Calculated properties

one Mn atom on free-standing monolayer 1T-PtS2 with two S vacancies, one in each face and as close as they can be / HSE06+rVV10 on r2SCAN+rVV10 geometries (remark: the same calculation in r2SCAN+rVV10 missed its lab check; the empty opening is metastable; a lower state that displaces an atom of the sheet isn't counted) / binding energy at the global-minimum site with respect to the free atom, positive if bound: 3.78 eV / ΔE at the most stable site, relative to an adatom on the defect-free sheet: -1.44 eV
amorphous In-Zn-O with In:Zn = 1:3, O atom (bonded to 1 In and 3 Zn; 3.23 Å from the defect) at an O vacancy (charge 0; the missing O was bonded to 1 In and 3 Zn; nearest metals Zn at 1.7 Å, In at 1.9 Å, Zn at 2.1 Å, Zn at 2.4 Å and Zn at 3.2 Å) / DFT (r2SCAN) (remark: such values missed their lab check; a learned potential made the glass; it may ionize in a larger cell; the sign means little, as η is near 1) / ¹⁷O C_Q: 1.63 MHz / EFG tensor asymmetry: 0.95
amorphous InGaZnO4, H atom (neighbours Zn at 1.70 Å (which has 3 O), Zn at 1.73 Å (3 O); nearest O at 2.63 and 2.65 Å) with the most spin in its sphere at interstitial H (charge 0; as H on metal; nearest metals Zn at 1.7 Å, Zn at 1.7 Å, Ga at 3.1 Å, Ga at 3.2 Å and Zn at 3.4 Å) / LAK on r2SCAN geometries (remark: a learned potential made the glass; the structure isn't a minimum in HSE06; this form is never the stable one in HSE06) / Fermi contact term of the ¹H hyperfine interaction: 378 MHz / principal ¹H hyperfine coupling constant of least magnitude: 376 MHz / ¹H A-tensor principal value (middle by absolute value): 378 MHz / largest-magnitude principal value of the ¹H hyperfine tensor: 379 MHz
W (Im$\bar{3}$m), gallium on the tungsten sublattice at the γ$_{us}$ configuration for (112) slip by 1/2[11$\bar{1}$] / PBEsol on r2SCAN geometries (remark: not checked against measurements) / E$_{seg}$ at the site nearest the fault plane, negative for binding: -0.947 eV
Si(001)-(2×1), bare except at the reaction site, reaction CH2CH(CH3)2* → H* + CH2C(CH3)2(g) (β-hydride elimination; the group's β H atom goes to a surface Si atom that is two bonds from its site) at the two atoms of one dimer (Si-CH2CH(CH3)2 and Si-H), 2.36 nm² cell / r2SCAN+rVV10 (remark: not checked against measurements; a state with two lone dangling bonds may have a lower, spin-polarized form) / ΔE$_{rxn}$ (separated products): 1.70 eV / reaction energy ΔE before by-product desorption, products adsorbed: 0.80 eV / E$_{des}$ of the gaseous product: 0.90 eV
TiCl$_{4}$ adsorbed on the Si-terminated TiSi(210) surface (b < c < a) / optB88-vdW//rev-vdW-DF2 (remark: the same calculation in rev-vdW-DF2 missed its lab check on binding energies) / harmonic Gibbs free energy of adsorption at 10 Pa and 200 °C: -1.08 eV / harmonic Gibbs free energy of adsorption at 10 Pa and 300 °C: -0.81 eV / harmonic Gibbs free energy of adsorption at 10 Pa and 400 °C: -0.54 eV
3C-SiC (F-43m), W on C's site, charge +2, W relaxed off the site, no free-carrier scattering, 1e20 defects/cm³ / r2SCAN + T-matrix and Boltzmann transport (remark: this method missed its lab check on dopants that give free carriers; the defect's scattering is probably a little low; may not be converged in the phonon mesh) / κ$_{L}$ at 200 K: 158 W/(m·K) / κ$_{L}$ at 400 K: 114 W/(m·K) / κ$_{L}$ at 600 K: 89.7 W/(m·K)
hydrogenated amorphous silicon carbonitride (a-SiCN:H, 39 at.% H, Si$_{36}$N$_{22}$C$_{28}$H$_{54}$ cell), reaction Si-C + CH3OH → Si-OCH3 + H-C of one molecule with one Si-C bond, at one 1.89 Å bond picked as typical, with the attacked Si bonded to 3 N and 1 C, and the leaving C to 2 H and 2 Si at angles of 107°, 110° and 115° to the bond / r2SCAN on r2SCAN+rVV10 geometries (remark: barely checked against measurements; the glass is a bond-switching model; probably about 0.2 eV too low, to judge by coupled cluster on molecules) / transition-state energy relative to the gas-phase molecule and pristine glass: 2.96 eV / E$_{TS}$ − E(lowest state of the molecule beside the bond): 3.23 eV
polar orthorhombic ZrO$_{2}$ (space group 29) with cation-site Gd at 6.25% and compensating O vacancies on 1.56% of the O sublattice, (111) film at +2% biaxial strain, one quasi-random Zr30Gd2O63 cell, uniform polarization reversal with oxygen crossing the cation planes, through Pbcm / DFT (LDA) (remark: the same calculation in r2SCAN+rVV10 missed its lab check; real films switch at far lower fields) / intrinsic coercive field for forward switching, from the steepest slope of the energy path: 17.2 MV/cm / intrinsic coercive field from the maximum slope of the switching path, backward: 17.1 MV/cm
gas-phase reaction ZnMe2(NHMe2) → ZnMe2 + HNMe2 / ωB97M(2)//PBE0-D3(BJ) (remark: not checked against measurements) / bond-breaking enthalpy at 298 K: 40.1 kJ/mol
vapor-phase oxidative addition (OA) step RhCl(PF3) + SiH2Cl2 → RhH(SiHCl2)Cl(PF3) / ωB97X-D3(BJ) / molar reaction entropy Δ$_{r}$S at T = 298 K and p = 1 bar: -178.8 J/(mol K) / ZPE correction to ΔH$_{rxn}$: 4.6 kJ/mol
same-plane divacancy V_2Se in freestanding 1L-GeSe (puckered phase) / rev-vdW-DF2 (remark: its spin or shape changed in this method; such values missed their lab check) / (2+/1+) level relative to the valence band maximum: -0.49 eV / (2+/1+) level's depth below the conduction band minimum: 1.68 eV / Fermi-level position of the +2/+1 charge-state transition, with the vacuum level as zero: -5.20 eV / (1−/2−) level relative to the valence band maximum: 1.12 eV / (1−/2−) level's depth below the conduction band minimum: 0.06 eV / Fermi-level position of the -1/-2 charge-state transition, with the vacuum level as zero: -3.59 eV
BN (F-43m), C on B's site, charge -1, C relaxed off the site, no free-carrier scattering, 1e20 defects/cm³ / HSE06 (partly with r2SCAN force constants) + T-matrix and Boltzmann transport (remark: the same calculation in r2SCAN missed its lab check on dopants that give free carriers; the defect's scattering is probably a little low) / κ$_{lat}$ at 300 K with boundary scattering (L = 20 nm): 58.4 W/(m·K) / κ$_{lat}$ at 300 K with boundary scattering (L = 100 nm): 146 W/(m·K) / κ$_{lat}$ at 300 K with boundary scattering (L = 1000 nm): 292 W/(m·K)
Rh on Ti's site in amorphous Ru50Ti50, mean over sites / PBEsol on r2SCAN geometries (remark: the same calculation in r2SCAN missed its lab check; a learned potential made the glass; only 1 site gave a value; sites were chosen for an easy hop of the host's atom) / ΔE$_{a}$ vs Ti self-diffusion, vacancy hop (barrier difference − binding): 0.13 eV
Ti(NH)I3 adsorbed on N/Ti-terminated TiN(100) / rev-vdW-DF2 / adsorbate N–H bond length: 1.02 Å
Ru (0001), bare, reaction Ru(EtCp)(dmpd) → C14H19Ru* + H* (by C-H scission; Ru(EtCp)(dmpd) = (2,4-dimethylpentadienyl)(ethylcyclopentadienyl)ruthenium) at a full inhibitor layer of (dimethylamino)trimethylsilane (bound by SiMe3(NMe2) → SiC5H14N* + ½ H2; 1.9 per nm²), 1.57 nm² cell, gas at 10 Pa / transition-state theory on optB88-vdW//r2SCAN+rVV10 (remark: not checked against measurements; the inhibitors move aside, over an unknown barrier; with estimated vibrations) / Arrhenius parameter E$_{a}$ for the rate constant from the adsorbed state at 250 °C: 0.97 eV / log10 k$_{fwd}$ (k$_{fwd}$ in s⁻¹, adsorbed reactant) at 250 °C: 4.6 / log10 of the rate constant of the reverse reaction in s⁻¹ at 250 °C: 1.2 / log10 of the reaction probability at 250 °C: -7.3
unimolecular decomposition of the isolated Mo(CO)4(PH3) cation to Mo(CO)4 + PH3⁺ / ωB97M-V//ωB97X-D3(BJ) (remark: not checked against measurements; far from the other functionals) / dissociation energy D_0: 3.78 eV
the gas-phase dissociation MoI2 → MoI + I / ωB97M-V//ωB97X-D3(BJ) (remark: not checked against measurements) / bond dissociation energy D_0: 2.46 eV
cubic rocksalt (B1) GaN with magnesium and hafnium substituting 12.5% and 12.5% of the cations, respectively, stress-free, one quasi-random Ga36Mg6Hf6N48 cell / r2SCAN+rVV10 / effective coordination number of nitrogen: 5.9 / average length of bonds to N: 2.133 Å
surface reaction CH$_{3}$CNCH$_{3}$_ads → CH$_{3}$CNCH$_{2}$_ads + H_ads on NiSi(111), Ni/Si termination / harmonic transition-state theory on optB88-vdW//rev-vdW-DF2 (remark: the same calculation in rev-vdW-DF2 missed its lab check on barriers; the surface itself rearranges) / log10 k$_{fwd}$ (s⁻¹) at 200 °C: -1.5 / log10 k$_{fwd}$ (s⁻¹) at 300 °C: 0.8 / log10 k$_{fwd}$ (s⁻¹) at 400 °C: 2.5 / log₁₀(k_−1/s⁻¹), reverse step, per site with θ = 1 for each reacting adsorbate, T = 300 °C: 2.1
anatase TiO2 with 1 Al for Ti and 1 P for Ti in 16 formula units, lowest arrangement found, stress-free, space group P1, the ideal anatase cell's axes a ≤ b / DFT (LDA) (remark: not checked against measurements; one mode may be slightly unstable) / cell parameter a: 3.689 Å / cell length b: 3.750 Å / cell parameter along the c axis: 9.552 Å / V/Z: 33.03 Å^3 / maximum absolute deviation of the lattice angles α, β, γ from 90°: 0.3 degrees
otherwise Cl-covered Ge(001)-2×1, reaction GeH4(g) → GeH3* + H* (dissociative adsorption) at the two atoms of one dimer (bare Ge and bare Ge), 2.56 nm² cell / transition-state theory on HSE06-D3(BJ)//r2SCAN+rVV10 with a ωB97M-V cluster correction (remark: r2SCAN+rVV10 missed its lab check on barriers) / common logarithm of the barrier-crossing frequency per free site, in s⁻¹, from the gas at 1 Torr and 300 °C: -0.9 / common logarithm of the barrier-crossing frequency per free site, in s⁻¹, from the gas at 1 Torr and 400 °C: -0.2 / common logarithm of the barrier-crossing frequency per free site, in s⁻¹, from the gas at 1 Torr and 500 °C: 0.3 / log10[k(300 °C)/s⁻¹], starting from the adsorbed state: 3.2 / log10[k(400 °C)/s⁻¹], starting from the adsorbed state: 4.6 / log10[k(500 °C)/s⁻¹], starting from the adsorbed state: 5.7
β-Ga$_{2}$O$_{3}$, scandium dopant on a gallium site (ScGa), octahedral Ga site, neutral, 1e20 defects/cm³ / HSE06 (partly with r2SCAN force constants) + T-matrix and Boltzmann transport (remark: the same calculation in r2SCAN missed its lab check) / average rate of phonon scattering by defects at 1.5 THz: 0.28 ns⁻¹ / average rate of phonon scattering by defects at 2 THz: 1.1 ns⁻¹ / average rate of phonon scattering by defects at 3 THz: 3.6 ns⁻¹ / average rate of phonon scattering by defects at 4 THz: 13 ns⁻¹ / average rate of phonon scattering by defects at 6 THz: 17 ns⁻¹
gas-phase reaction GeH3(iBu) → GeH3 + iBu / CCSD(T)//PBE0-D3(BJ) / bond-breaking enthalpy at 298 K: 317.4 kJ/mol
bare Mo(110), reaction MoCl5 → MoCl5* (between the inhibitors) at a full inhibitor layer of butanethiol (bound by BuSH → C4H9S* + ½ H2; 5.9 per nm²), less one molecule per cell,, 1.54 nm² cell / rev-vdW-DF2//r2SCAN+rVV10 (remark: not checked against measurements; its electronic state is in doubt; the inhibitors move aside, over an unknown barrier) / ΔE$_{r}$ for forming the adsorbed products from the non-interacting reactants: -3.76 eV
MoBr$_{3}$ on the Si-terminated (110) surface of Mo$_{3}$Si / rev-vdW-DF2 / d(Mo_ads–Si_surf), shortest: 2.43 Å / shortest bond from adsorbate Mo to surface Mo: 2.64 Å / d(Br_ads–Mo_surf), shortest: 2.72 Å / d(Br_ads–Si_surf), shortest: 2.65 Å / longest Mo-Br bond length in the adsorbate: 2.82 Å
Si(001)–SiO$_{2}$ interface model 2, O atom (bonded to 2 Si at 1.59 to 1.62 Å with an angle of 144°; 1.7 Å from the defect's centre; 0.2 Å into the amorphous SiO2 from the interface) at a regular Si-Si bond with added Cl (charge -1; 1.1 Å into the Si from the interface) in a stack / HSE06 ΔSCF (remark: atoms' shifts narrowly missed their lab check; one small model of the interface; the passivant doesn't stay bonded at the defect) / O 1s binding energy shift with respect to the same atom without the defect: -0.44 eV
adsorbed C$_{2}$H$_{6}$ on Al/Ni-terminated NiAl(110) / optB88-vdW//rev-vdW-DF2 (remark: the same calculation in rev-vdW-DF2 missed its lab check) / energy of adsorption (negative = exothermic): -0.25 eV / formation energy relative to CH$_{4}$(g) and H$_{2}$(g): 0.46 eV
gaseous Rh(SiCl3)Cl2 / PW6B95-D3(BJ)//ωB97X-D3(BJ) (remark: a ground state's spin is unsure) / singlet–triplet gap (E$_{T}$ − E$_{S}$): 2.9 kJ/mol
gaseous GeMeCl3, name: trichloro(methyl)germane / r2SCAN-D4//ωB97X-D3(BJ) (remark: not checked against measurements) / vertical ionization potential: 10.82 eV / adiabatic ionisation potential (AIP): 10.42 eV / electron affinity E(optimized neutral) − E(optimized anion): 1.39 eV / anion vertical detachment energy: 3.08 eV
V_Al on the Al-terminated (111) surface of CsCl-type RhAl, ideal cut, lowest-energy termination / DFT (r2SCAN) (remark: not checked against measurements; this ideal face wouldn't be stable in equilibrium) / Vineyard prefactor: 20 THz / absolute value of the imaginary phonon frequency of the saddle-point configuration: 0.5 THz
Hf$_{0.5}$Zr$_{0.5}$O$_{2}$ in the tetragonal P42/nmc structure with Mn replacing 6.25% of the cations, charge-balanced by vacancies on 3.12% of the O sites, stress-free, one quasi-random Hf15Zr15Mn2O62 cell / r2SCAN+rVV10 (remark: not checked against measurements) / calculated VBM–CBM gap (counting any defect levels): 2.47 eV